Simulation summary

CrAlP [I4mm] / r2SCAN + SOC / spin-orbit-induced spin splitting in the valence band: 0.00 meV / valence-band linear Rashba/Dresselhaus spin-splitting coefficient: 0.13 eV Å / magnitude of the conduction-band spin splitting: 50 meV
trigonal Ca1 Cl6 Hf1 [P-31c, no. 163] / r2SCAN + SOC / spin-orbit-induced spin splitting in the valence band: 0.00 meV / valence-band linear Rashba/Dresselhaus spin-splitting coefficient: 0.00 eV Å / magnitude of the conduction-band spin splitting: 0.00 meV / SOC-induced spin-splitting parameter α (conduction band): 0.00 eV Å
monoclinic C14H13PS [P2_1, no. 4] / r2SCAN + SOC / spin-orbit-induced spin splitting in the valence band: 18 meV / magnitude of the conduction-band spin splitting: 0.00 meV
monoclinic Al2 O7 Si2 [C2/m, no. 12] / r2SCAN + SOC / spin-orbit-induced spin splitting in the valence band: 0.00 meV / valence-band linear Rashba/Dresselhaus spin-splitting coefficient: 0.00 eV Å / magnitude of the conduction-band spin splitting: 0.00 meV / SOC-induced spin-splitting parameter α (conduction band): 0.00 eV Å
Tl2SeO4 [Pnma] / r2SCAN + SOC / spin-orbit-induced spin splitting in the valence band: 0.00 meV / valence-band linear Rashba/Dresselhaus spin-splitting coefficient: 0.00 eV Å / magnitude of the conduction-band spin splitting: 0.00 meV / SOC-induced spin-splitting parameter α (conduction band): 0.00 eV Å
Tl2Sc2ZrSe6 [C2/m] / r2SCAN + SOC / spin-orbit-induced spin splitting in the valence band: 0.00 meV / valence-band linear Rashba/Dresselhaus spin-splitting coefficient: 0.00 eV Å / magnitude of the conduction-band spin splitting: 0.00 meV / SOC-induced spin-splitting parameter α (conduction band): 0.00 eV Å
orthorhombic Br5 Cu1 Ge1 K2 [Cmc2_1, no. 36] / r2SCAN + SOC / spin-orbit-induced spin splitting in the valence band: 32 meV / valence-band linear Rashba/Dresselhaus spin-splitting coefficient: 0.37 eV Å / magnitude of the conduction-band spin splitting: 0.00 meV
orthorhombic O2 Rb2 Zn1 [Ibam, no. 72] / r2SCAN + SOC / spin-orbit-induced spin splitting in the valence band: 0.00 meV / valence-band linear Rashba/Dresselhaus spin-splitting coefficient: 0.00 eV Å / magnitude of the conduction-band spin splitting: 0.00 meV / SOC-induced spin-splitting parameter α (conduction band): 0.00 eV Å
triclinic C15H16ClN3O4 [P-1, no. 2] / r2SCAN + SOC / spin-orbit-induced spin splitting in the valence band: 0.00 meV / valence-band linear Rashba/Dresselhaus spin-splitting coefficient: 0.00 eV Å / magnitude of the conduction-band spin splitting: 0.00 meV / SOC-induced spin-splitting parameter α (conduction band): 0.00 eV Å
monoclinic Mg4 O5 Zn1 [C2/m, no. 12] / r2SCAN + SOC / spin-orbit-induced spin splitting in the valence band: 0.00 meV / valence-band linear Rashba/Dresselhaus spin-splitting coefficient: 0.00 eV Å / magnitude of the conduction-band spin splitting: 0.00 meV / SOC-induced spin-splitting parameter α (conduction band): 0.00 eV Å
RaGa2SiS6 [P1] / r2SCAN + SOC / spin-orbit-induced spin splitting in the valence band: 9 meV / magnitude of the conduction-band spin splitting: 0.00 meV
orthorhombic Au1 S3 Sc1 Sr1 [Pnma, no. 62] / r2SCAN + SOC / spin-orbit-induced spin splitting in the valence band: 0.00 meV / valence-band linear Rashba/Dresselhaus spin-splitting coefficient: 0.00 eV Å / magnitude of the conduction-band spin splitting: 0.00 meV / SOC-induced spin-splitting parameter α (conduction band): 0.00 eV Å
PbCuSF [P4/nmm] / r2SCAN + SOC / spin-orbit-induced spin splitting in the valence band: 0.00 meV / valence-band linear Rashba/Dresselhaus spin-splitting coefficient: 0.00 eV Å / magnitude of the conduction-band spin splitting: 0.00 meV / SOC-induced spin-splitting parameter α (conduction band): 0.00 eV Å
monoclinic Cd(H2PO4)2·2H2O [P2_1/c, no. 14] / r2SCAN + SOC / spin-orbit-induced spin splitting in the valence band: 0.00 meV / valence-band linear Rashba/Dresselhaus spin-splitting coefficient: 0.00 eV Å / magnitude of the conduction-band spin splitting: 0.00 meV / SOC-induced spin-splitting parameter α (conduction band): 0.00 eV Å
tetragonal Cl1 H4 P1 [P4/nmm, no. 129] / r2SCAN + SOC / spin-orbit-induced spin splitting in the valence band: 0.00 meV / valence-band linear Rashba/Dresselhaus spin-splitting coefficient: 0.00 eV Å / magnitude of the conduction-band spin splitting: 0.00 meV / SOC-induced spin-splitting parameter α (conduction band): 0.00 eV Å
orthorhombic C8H6O5Zn [Pca2_1, no. 29] / r2SCAN + SOC / spin-orbit-induced spin splitting in the valence band: 0.00 meV / magnitude of the conduction-band spin splitting: 0.00 meV